DFT results

- adsorbed H atom on δ-phase Ni2Si(100) (setting b < a < c) with Ni termination and a precoverage of 2.9 PF3 per nm², supercell area of 1.05 nm²: r2SCAN+rVV10//rev-vdW-DF2 (remark: the same calculation in rev-vdW-DF2 missed its lab check on clean surfaces) formation energy with H2(g) as the reference state -0.39 eV, adsorption energy penalty vs. the clean surface (positive = weaker binding) -0.05 eV